Simulation summary

* orthorhombic NbSbZr in Pnma: mBEEF electronic DOS in a window of about ±0.4 eV centered on the Fermi energy 0.468 states/eV per atom
* triclinic Ga3In4SeTe6 in P-1: r²SCAN+D3(BJ)-ATM electronic DOS in a window of about ±0.4 eV centered on the Fermi energy 0.422 states/eV per atom
* rhombohedral Ag3Bi3GaS8 in R-3m, neutral interstitial Ag, supercell of 30 atoms: DFT-LDA electronic DOS in a window of about ±0.4 eV centered on the Fermi energy 0.219 states/eV per atom
* rhombohedral Al2Ti3W3 in R32: r2SCAN meta-GGA electronic DOS in a window of about ±0.4 eV centered on the Fermi energy 0.968 states/eV per atom
* tetragonal Ca6NbO8 in I4/mmm, neutral O-site vacancy (6-fold site), supercell of 30 atoms: MS1 electronic DOS in a window of about ±0.4 eV centered on the Fermi energy 0.419 states/eV per atom
* tetragonal Nb5Se4 in I4/m, Zr replacing Nb (12-fold site), 1 out of 15: HSE12s electronic DOS in a window of about ±0.4 eV centered on the Fermi energy 0.424 states/eV per atom
* TiCo4Pt in F-43m, neutral Pt vacancy, 24-atom cell: r²SCAN+rVV10 (remark: doubtful) electronic DOS in a window of about ±0.4 eV centered on the Fermi energy 0.902 states/eV per atom, spin polarization near the Fermi level -55.99 %, net magnetic moment of the simulation cell (spin only) 23.99 μ_B, max. atomic spin moment m_s 1.848 μ_B
* monoclinic AlTi4 in C2/c, Tl replacing Al, 1 out of 6: r²SCAN+SOC (remark: doubtful: the average over energy may be far from the value at the Fermi level itself, and can even change the other way) electronic DOS in a window of about ±0.4 eV centered on the Fermi energy 1.198 states/eV per atom
* hexagonal AlAu in P-6m2: r²SCAN+SOC electronic DOS in a window of about ±0.4 eV centered on the Fermi energy 0.265 states/eV per atom
* TiTa2W5 in I4/mmm, Sc substituting for Ti, 1 in 4: r2SCAN meta-GGA electronic DOS in a window of about ±0.4 eV centered on the Fermi energy 0.859 states/eV per atom
* PdNiGe in P4/nmm, Si substituting for Ge, 1 in 8: DFT (PBEsol) electronic DOS in a window of about ±0.4 eV centered on the Fermi energy 0.221 states/eV per atom
* SrMg2Au in Cmcm: r²SCAN+SOC electronic DOS in a window of about ±0.4 eV centered on the Fermi energy 0.504 states/eV per atom